{"formula": "Ge2TaV", "sg": "Pmm2", "xc": "MS2", "density of states within about 0.2 eV of the Fermi level [states/eV per atom]": 0.508, "mean Fermi velocity [10⁵ m/s]": 4.617}
{"formula": "CdS3Sn", "sg": "R3m", "case": "+3% [1-100] uniaxial strain", "xc": "PBE+D3(BJ)", "density of states within about 0.2 eV of the Fermi level [states/eV per atom]": 0.216, "energy relative to the unstrained cell [meV/atom]": 2.492, "uniaxial stress, positive in tension [GPa]": 1.415}
{"formula": "211 MAX phase AlCV2", "case": "at a pressure of 3 GPa", "xc": "DFT (PBE)", "density of states within about 0.2 eV of the Fermi level [states/eV per atom]": 0.565}
{"formula": "Li2CuBi", "sg": "Fm-3m", "xc": "WC", "density of states within about 0.2 eV of the Fermi level [states/eV per atom]": 0.339, "mean Fermi velocity [10⁵ m/s]": 7.374}
{"formula": "DyFe4Lu", "sg": "F-43m", "case": "(001)-plane biaxial strain: +1.2%", "xc": "DFT (PBEsol)", "density of states within about 0.2 eV of the Fermi level [states/eV per atom]": 2.052, "spin polarisation near the Fermi level [%]": 56.43, "largest spin moment on one atom [μB]": 5.014, "energy relative to the unstrained cell [meV/atom]": 2.168, "mean in-plane stress, positive in tension [GPa]": 1.995}
{"formula": "NbMoN2", "sg": "P-6m2", "case": "at 7.5 GPa", "xc": "rev-vdW-DF2", "density of states within about 0.2 eV of the Fermi level [states/eV per atom]": 0.385}
{"formula": "FeNi4Pd2Pt", "sg": "P4mm", "xc": "DFT (PBE)", "density of states within about 0.2 eV of the Fermi level [states/eV per atom]": 1.244, "spin polarisation near the Fermi level [%]": -59.51, "largest spin moment on one atom [μB]": 3.026}
{"formula": "MnRuTiV", "sg": "P4mm", "case": "constrained to the TiVMnFe lattice", "xc": "DFT (PBEsol)", "density of states within about 0.2 eV of the Fermi level [states/eV per atom]": 0.316, "mean Fermi velocity [10⁵ m/s]": 4.400}
{"formula": "GeSn", "sg": "P6_3mc", "case": "+2.4% [0001] uniaxial strain", "xc": "DFT (PBEsol)", "density of states within about 0.2 eV of the Fermi level [states/eV per atom]": 0.062}
{"formula": "Mo2Ru2CN3", "sg": "P3m1", "case": "at 4 GPa", "xc": "DFT (PBE)", "density of states within about 0.2 eV of the Fermi level [states/eV per atom]": 0.836}
{"formula": "IrRu", "sg": "R-3m", "xc": "optB88-vdW", "density of states within about 0.2 eV of the Fermi level [states/eV per atom]": 0.970, "mean Fermi velocity [10⁵ m/s]": 6.847}
{"formula": "S3TeTiW", "sg": "P3m1", "xc": "DFT (PBE)", "density of states within about 0.2 eV of the Fermi level [states/eV per atom]": 0.574, "spin polarisation near the Fermi level [%]": 45.84, "largest spin moment on one atom [μB]": 0.464}
{"formula": "CHf4N3", "sg": "I4/mmm", "case": "at a pressure of 8 GPa", "xc": "BLYP", "density of states within about 0.2 eV of the Fermi level [states/eV per atom]": 0.249}
{"formula": "CHfSiV", "sg": "R3m", "xc": "DFT (PBEsol)", "density of states within about 0.2 eV of the Fermi level [states/eV per atom]": 0.698, "mean Fermi velocity [10⁵ m/s]": 2.847, "spin polarisation near the Fermi level [%]": 0.20, "largest spin moment on one atom [μB]": 0.260}
{"formula": "Fe4Si3Sn", "sg": "R3", "xc": "DFT-LDA", "density of states within about 0.2 eV of the Fermi level [states/eV per atom]": 1.019}
{"formula": "CoP2Zr", "sg": "P4/nmm", "case": "uniaxially strained by +3% along [001], zero transverse strain", "xc": "revPBE", "density of states within about 0.2 eV of the Fermi level [states/eV per atom]": 0.625}
{"formula": "BaPb", "sg": "Cmcm", "case": "(001)-plane biaxial strain: -1.6%", "xc": "DFT (PBEsol)", "remark": "doubtful", "density of states within about 0.2 eV of the Fermi level [states/eV per atom]": 0.419}
{"formula": "Mn2SbCd", "sg": "P-6m2", "xc": "r2SCAN meta-GGA", "density of states within about 0.2 eV of the Fermi level [states/eV per atom]": 0.687, "mean Fermi velocity [10⁵ m/s]": 3.488, "spin polarisation near the Fermi level [%]": -52.67, "largest spin moment on one atom [μB]": 3.919}
{"formula": "AsB2N", "sg": "P-6m2", "case": "constrained to the B2NP lattice", "xc": "DFT-LDA", "density of states within about 0.2 eV of the Fermi level [states/eV per atom]": 0.009}
{"formula": "MoReS2Se2", "sg": "P-6m2", "xc": "r2SCAN meta-GGA", "density of states within about 0.2 eV of the Fermi level [states/eV per atom]": 0.473}
{"formula": "Ag4NaSb2", "sg": "R-3m", "xc": "PBE+SOC", "density of states within about 0.2 eV of the Fermi level [states/eV per atom]": 0.287}
{"formula": "Hf2N4NbV", "sg": "C2/m", "case": "-1.6% [010] uniaxial strain", "xc": "DFT (PBEsol)", "density of states within about 0.2 eV of the Fermi level [states/eV per atom]": 0.404, "spin polarisation near the Fermi level [%]": -2.58, "largest spin moment on one atom [μB]": 0.381, "energy relative to the unstrained cell [meV/atom]": 3.218, "uniaxial stress, positive in tension [GPa]": -6.128}
{"formula": "CrPtTe4", "sg": "P2/m", "xc": "rev-vdW-DF2", "density of states within about 0.2 eV of the Fermi level [states/eV per atom]": 0.386, "spin polarisation near the Fermi level [%]": 18.88, "largest spin moment on one atom [μB]": 2.813}
{"formula": "Ge4ScTa", "sg": "F222", "case": "+0.8% [100] uniaxial strain", "xc": "vdW-DF-cx", "density of states within about 0.2 eV of the Fermi level [states/eV per atom]": 0.349}